Calculated properties

formula & symmetry & system & theory & V/N [A^3/atom] \\
\hline
cubic beryllium mercury telluride (Be$_{3}$HgTe$_{4}$) & #215 & +1.5% biaxial strain in the (110) plane & LDA & 25 \\